Simulation summary

Q: What does r2SCAN ΔSCF on r2SCAN+rVV10 geometries give for a C atom (in C3H10N, which has no bond to the surface; bonded to 3 H and C) of reacted HNEtMe (turned into C3H10N (with H from the slab, with no bond to the surface)) on amorphous SiO2 with 4.1 OH per nm² (coverage 0.69 per nm²) (remark: its lab check passed, but had no case like this; one small patch, and a learned potential made the glass; the surface is metastable, as it has a lower form; other products may be lower)?
A: The C 1s core ionization energy (relative to the vacuum level of the surface with no adsorbate, calibrated using one experimental peak) is 290.90 eV.